compound, symmetry, functional, formation energy referenced to the P-3m1 phases of Ba3SrNb2O9 and Ba3SrTa2O9 [meV atom⁻¹]
trigonal Ba3NbO9SrTa, "P3m1, No. 156", PW91, -0.216